Crystal & Case & Method & Remark & Dopant segregation energy with respect to the film centre (negative if favourable) [eV per N] \\
\hline
isolated slab with 6 metal-atom layers built from bulk P21/c HfO2 in the (111) orientation & bare, doped with 2 N for O and 1 O vacancy per 49 Å² cell, dopants in the outermost cation layer & PBEsol on r2SCAN+rVV10 geometries & the same calculation in r2SCAN+rVV10 missed its lab check & -0.562 \\